rev-vdW-DF2 predicts that lone palladium adatom on suspended monolayer 1H-TaS₂ with a tantalum monovacancy (where it lands) (remark: the same calculation in r2SCAN+rVV10 missed its lab check) has a perpendicular distance from the mid-plane of the sheet of 1.55 Å.
DFT (r2SCAN) predicts that nitrogen substituting for oxygen in amorphous indium gallium oxide with In:Ga = 1:1 (at an O site originally bonded to Ga at 1.83 Å, In at 2.11 Å, In at 2.16 Å) (remark: a learned potential made the glass; not checked against measurements, and a related check on crystals missed; one site in one model) has an ε(1+/1-) − Ev of 0.82 eV.
harmonic transition-state theory on optB88-vdW//rev-vdW-DF2 gives the reaction N2* → 2 N* on Si-terminated hexagonal MoSi2(10-11) (remark: the same calculation in rev-vdW-DF2 missed its lab check on barriers; the surface itself rearranges) a 200 °C forward rate constant, log10(k/s⁻¹) of 5.8, a 300 °C forward rate constant, log10(k/s⁻¹) of 6.9 and a 400 °C forward rate constant, log10(k/s⁻¹) of 7.7.
LAK on r²SCAN geometries predicts that an O atom (bonded to 2 In and 2 Zn; 3.40 Å from the defect) at an O vacancy holding two H (charge +2; as one H on metal and a hydroxyl; the missing O was bonded to 3 In and 1 Ga; nearest metals Ga at 1.9 Å, In at 2.3 Å, In at 2.4 Å, In at 2.6 Å and In at 3.5 Å) in amorphous InGaZnO₄ with a low mass density of 5.53 g cm⁻³ (remark: such values missed their lab check; a learned potential made the glass; includes a lasting rearrangement of the glass) has a NQCC C_Q for ¹⁷O of 2.94 MHz.
r²SCAN+rVV10 predicts that the reaction Ru(EtCp)2 → C14H17Ru* + H* (by C-H scission; Ru(EtCp)2 = bis(ethylcyclopentadienyl)ruthenium) at a full inhibitor layer of iodoethane (bound by EtI → C2H5* + I*; 2.7 per nm²) on bare Cu(111) slab (1.48 nm² cell) (remark: not checked against measurements) has an ETS relative to the separated reactants of 1.06 eV, a reaction barrier from the adsorbed state of 1.78 eV, a ΔETS = ETS(with inhibitor) − ETS(without inhibitor), best site on each surface of 1.10 eV and a final-state energy with products adsorbed, relative to reactants at infinite separation of 0.70 eV.
PBEsol (partly with r²SCAN force constants) + T-matrix and Boltzmann transport gives ruthenium on the aluminum site in α-aluminum(III) oxide (charge -1, no free-carrier scattering, 1e20 defects/cm³) (remark: the same calculation in r2SCAN missed its lab check on dopants that give free carriers; the defect's scattering is probably a little low) a defect contribution to the mean phonon scattering rate at 2 THz of 1.3 ns⁻¹, a defect contribution to the mean phonon scattering rate at 3 THz of 8.3 ns⁻¹, a defect contribution to the mean phonon scattering rate at 4 THz of 38 ns⁻¹, a defect contribution to the mean phonon scattering rate at 6 THz of 200 ns⁻¹, a defect contribution to the mean phonon scattering rate at 8 THz of 140 ns⁻¹ and a defect contribution to the mean phonon scattering rate at 12 THz of 130 ns⁻¹.
B3LYP-D4/C-PCM predicts that the third transition state in the aqueous cleavage of the Hf-O bond of Hf(OH)3-OSi(OH)3 (a cluster model of a silicate of Hf) by HF2⁻ (3 further explicit waters, etchant at 1 mol/L, a path on which the metal first binds the new group; at this point: 2 H transfers) has a length of the Hf–O bond to the leaving group of 2.232 Å and an imaginary frequency magnitude of 744 1/cm.
rev-vdW-DF2 predicts that a single C_Si defect in the first atomic layer of Ni/Si-terminated NiSi(010) (axes b < a < c) (remark: this method missed its lab check on pure metals) has a substitutional incorporation energy (C supplied by gaseous CH₄ minus 2 H₂, displaced Si going to crystalline Si) of 3.44 eV and a seg. energy (ref. like site at depth 5.0 Å, negative favors this site) of -0.66 eV.